{"compound": "Mg2AgInS4", "space_group": "Cm", "method": "HSEsol", "calculated Eg [eV]": 1.62}
{"compound": "Nb3WMo2", "system": "slab cut parallel to the (001) plane, film thickness ~14 Å, {110}-oriented with respect to the parent cubic axes, Co in place of the outermost Mo", "method": "r2SCAN", "calculated Eg [eV]": 0.00}
{"compound": "ordered Sr0.5Ca0.5F", "space_group": "R-3m", "method": "HSE06", "calculated Eg [eV]": 0.00}
{"compound": "Ti5NiGa4", "space_group": "P4/mmm", "system": "(110)-oriented surface, slab thickness = 7.8 Å", "method": "HISS", "calculated Eg [eV]": 0.00}
{"compound": "CsAlSe2", "space_group": "Ama2", "system": "(110) surface, 11.0 Å film", "method": "HSE06", "calculated Eg [eV]": 3.22}
{"compound": "Ga2Al3P3Sb2", "space_group": "Imm2", "system": "(100)-oriented surface, slab thickness = 8.1 Å", "method": "TASK", "calculated Eg [eV]": 1.83}
{"compound": "TaRu5Si4", "system": "slab cut parallel to the (101) plane, ≈9-Å-thick layer with the outermost Ru substituted by Mo, indices in the ordered crystal's lattice basis", "method": "HSE06", "calculated Eg [eV]": 0.00}
{"compound": "Ti2Pt2Pd", "space_group": "P4/mbm", "system": "(100)-oriented surface, slab thickness = 14.6 Å", "method": "HISS+SOC", "calculated Eg [eV]": 0.00}
{"compound": "AlSnS2", "space_group": "R-3m", "system": "(11-20) surface, 3.5 Å film", "method": "HSE06", "calculated Eg [eV]": 0.00}
{"compound": "SnSCNF", "space_group": "Pnma", "method": "B3LYP", "calculated Eg [eV]": 4.00}
{"compound": "SrFeRhP2", "space_group": "I-4m2", "method": "PBEsol", "calculated Eg [eV]": 0.00}
{"compound": "AuAg4Sn", "space_group": "Pm", "method": "HSE06", "calculated Eg [eV]": 0.00}
{"compound": "Sc3Pt2Sn3", "space_group": "P-62m", "system": "(10-10)-oriented surface, slab thickness = 19.3 Å", "method": "r2SCAN", "calculated Eg [eV]": 0.00}
{"compound": "AgAuCuSn", "space_group": "P21/m", "system": "(001)-oriented surface, slab thickness = 10.4 Å", "method": "HSE06", "calculated Eg [eV]": 0.00}
{"compound": "WMo6", "space_group": "I4/mmm", "system": "(001)-oriented surface, slab thickness = 11.0 Å", "method": "PBEsol", "calculated Eg [eV]": 0.00}
{"compound": "BaIr2In5", "space_group": "Immm", "system": "(100)-oriented surface, slab thickness = 8.7 Å", "method": "PBEsol", "calculated Eg [eV]": 0.00}
{"compound": "L21 TiPd2Al", "system": "(110)-oriented surface, slab thickness = 19.7 Å", "method": "HISS", "calculated Eg [eV]": 0.00}
{"compound": "ordered MoSe1.6Te0.4", "space_group": "Cm", "system": "free-standing 2D crystal, thickness of 2 layers", "method": "rVV10", "calculated Eg [eV]": 1.06}
{"compound": "LaTlI", "space_group": "P-3m1", "method": "HSE06+D3", "calculated Eg [eV]": 0.53}
{"compound": "NbInS2", "space_group": "P-6m2", "system": "(11-20)-oriented surface, slab thickness = 6.6 Å", "method": "PBEsol", "calculated Eg [eV]": 0.00}
{"compound": "TaV5W6", "space_group": "Immm", "system": "(001)-oriented surface, slab thickness = 6.5 Å", "method": "HSE06", "calculated Eg [eV]": 0.00}
{"compound": "Zr6MoAg", "space_group": "C2/m", "method": "HSE06", "calculated Eg [eV]": 0.00}
{"compound": "Pb4CdTe5", "space_group": "Immm", "method": "AM05", "remark": "doubtful: the gap is so narrow that the bands may be crossed or inverted", "calculated Eg [eV]": 0.10}
{"compound": "Ti3Ir3SiGe2", "space_group": "P-62m", "method": "PBEsol", "calculated Eg [eV]": 0.00}
{"compound": "Zr2RuPd", "space_group": "P4/mmm", "system": "(110)-oriented surface, slab thickness = 4.6 Å", "method": "HSE06", "calculated Eg [eV]": 0.00}
{"compound": "Fe2Co", "space_group": "P-3m1", "method": "vdW-DF2", "calculated Eg [eV]": 0.00}
{"compound": "PdAuBi4", "space_group": "P21/c", "system": "(010)-oriented surface, slab thickness = 10.2 Å", "method": "vdW-DF2", "calculated Eg [eV]": 0.00}
{"compound": "Y2C", "system": "(10-11) film, about 9 Å thick, with Lu for the outermost Y", "method": "r2SCAN", "calculated Eg [eV]": 0.00}
{"compound": "L10 VRh", "system": "(110)-oriented surface, slab thickness = 3.8 Å", "method": "HISS", "calculated Eg [eV]": 0.00}
{"compound": "ordered HfS1.5Te0.5", "space_group": "C2/m", "system": "free-standing 2D crystal, thickness of 2 layers", "method": "rev-vdW-DF2", "remark": "doubtful: the gap is so narrow that the bands may be crossed or inverted", "calculated Eg [eV]": 0.11}
{"compound": "InAl2C", "space_group": "P63/mmc", "system": "(10-10)-oriented surface, slab thickness = 13.5 Å", "method": "HISS", "calculated Eg [eV]": 0.00}
{"compound": "TiMnRhGe", "space_group": "F-43m", "method": "r2SCAN", "calculated Eg [eV]": 0.40}